Q: What does r²SCAN give for Ag2OsBr6 [R-3]?
A: The calculated E_g (direct) is 0.30 eV.

Task: estimate the HSE06 result for ZnTiN2 [I-42d].
Answer: calculated E_g (direct) 3.70 eV

Q: What does HSE06 give for NaLi2Bi [Fm-3m]?
A: The calculated E_g (direct) is 1.06 eV.

Task: estimate the HSE06 result for TlAuO [I-4m2].
Answer: calculated E_g (direct) 1.52 eV